Calculated properties

- SrIrIn2Ga2 (Pmma): r²SCAN theoretical E_g (with SOC) 0.00 eV